| Compound | Symmetry | System | measured | Theory | Remark | Result |
|---|---|---|---|---|---|---|
| strontium zirconium tin oxide (Sr2ZrSnO6) | P4/mbm, #127 | - | - | DFT (PBEsol) | doubtful: it includes the strain energy of another functional's geometry | enthalpy of formation -2.88 eV per atom |
| zinc selenide (ZnSe) | - | (110) film, approximately 8 Å thick, with Te on the outermost Se sites | - | PBEsol+D3(BJ) | - | ionisation energy 5.02 eV |
| Li-Ag-Cd compound LiAg2Cd | Fm-3m, #225 | (110) facet, 9.1 Å slab | - | DFT (PBE) | doubtful: it includes the strain energy of another functional's geometry | γ_surf 0.68 J m⁻² |
| Cd2ZnTe3 | I-4m2 | Cu substituting for Zn, 1 in 5 | - | PBE0 | doubtful | net spin magnetisation per cell 1 μB |
| ordered In0.75Ga0.25Te0.25Se0.75 | P3m1, #156 | - | - | PBE+rVV10L | - | calculated E_gap (HOMO-LUMO) 0.136 eV |
| tungsten telluride (WTe2) | Pmn21, #31 | sheet, thickness of 2 layers | - | DFT (r2SCAN) | - | density of states N(E) averaged over approximately EF ± 0.2 eV 0.148 states/eV per atom |
| Sb2SSeI2 | P21/m, #11 | - | - | PBE+D3(BJ) | - | unit-cell parameter a 8.529 Å; lattice parameter b 4.083 Å; lattice parameter c 10.26 Å; angle β between the conventional lattice vectors a and c 91.03 degrees |
| fcc Rh | - | - | - | DFT (LDA) | - | density of states N(E) averaged over approximately EF ± 0.4 eV 1.441 states/eV per atom |
| cuprite (Cu2O) | - | fluorine substitutional on oxygen (F_O), 25% F doping | - | DFT (PBE) | - | average distance from the dopant site to its 4 nearest neighbors 2.245 Å; volume change per atom -2.905 % |
| alpha-ZrNBr | - | sheet, 1-layer | - | PBE+D3(BJ) | - | CBM effective mass 0.32 m_0 |
| BaBiO2Br | I4mm | (100) surface, 8.1 Å film | - | PBE+D3(BJ) | - | EA 2.92 eV |
| alpha-SnS(010) surface | - | 4.0 Å slab | SnS (Pnma): ionisation energy = 4.71 eV (single crystal, 300 K, XPS) | hybrid DFT (HSE06) | - | ionisation energy 5.49 eV |
| yttrium tantalum oxide (YTaO4) | P21, #4 | (100) facet, 5.1 Å slab | - | HSE06@PBE | - | EA 3.21 eV |
| Cu2ZnHfSe4 | C2 | - | - | revTPSS | - | calculated bandgap 1.12 eV |
| BaCa | Pm-3m | (110) surface, 9.8 Å film | - | WC | - | density of states N(E) averaged over approximately EF ± 0.2 eV 1.206 states/eV per atom |
| Th-Ga compound Th2Ga | I4/mcm, #140 | neutral gallium vacancy (V_Ga), 24-atom host supercell, Th-rich regime | - | DFT (PBEsol) | - | formation enthalpy 0.88 eV |
| ordered Ga0.8Al0.2N | I-4, #82 | carbon substitutional on nitrogen (C_N) (next to 4 Ga), sublattice concentration 1/15 | - | DFT (PBEsol) | - | substitution energy E_sub 3.85 eV |
| CuPt-ordered GaP0.5As0.5(11-20) surface | - | 8.0 Å slab | - | DFT (PBE) | - | mean NN distance 2.388 Å; film thickness t from the outermost nuclear positions 6.664 Å; shortest interatomic distance d_min 2.351 Å |
| SiO2 | I-4 | - | SiO2 (phase not stated): density = 2.65 g/cm³ (crystalline) | DFT (LDA) | - | unit-cell parameter a 8.706 Å; lattice parameter c 4.964 Å; theoretical density 2.121 g cm⁻³; mean NN distance 1.618 Å; shortest interatomic distance d_min 1.616 Å |
| orthorhombic NiGe | - | - | - | DFT (LDA) | - | density of states N(E) averaged over approximately EF ± 0.2 eV 0.302 states/eV per atom |
| 3R-NbSe2 | R3m | sheet, 2 layers | - | PBE+D3(BJ) | - | cleaving energy 0.63 J m⁻² |
| molybdenum tin sulfide (Mo6SnS8) | R-3, #148 | selenium substitutional on sulfur (Se_S) (3-fold site), 6.25% Se doping | - | revTPSS | doubtful | density of states N(E) averaged over approximately EF ± 0.4 eV 0.464 states/eV per atom |
| ordered InGa0.5Al0.5O3(11-20) surface | R-3, #148 | 7.9 Å slab | - | DFT (PBEsol) | - | γ_surf 1.04 J m⁻² |
| Al4P2NAs | Pm, #6 | - | - | PET-OMat-S (machine-learned potential) | - | VRH shear modulus G 46.30 GPa; Hill Young's modulus EH 117.8 GPa; largest normal-mode wavenumber at the simulation cell's Brillouin-zone center 537.9 cm-1; mixing enthalpy with respect to Amm2 Al4P3As and Amm2 Al4N3As 105.2 meV atom⁻¹; ν (Hill average) 0.272; empirical-model Hv 6.992 GPa |